intermetallic ZrPd12Bi3 in P4/mmm, neutral Kr interstitial defect, 32 atoms/cell; hybrid DFT (HSE06) (remark: doubtful: the average over energy may be far from the value at the Fermi level itself, and can even change the other way); electronic density of states near the Fermi level (within about 0.4 eV) 0.344 states/eV per atom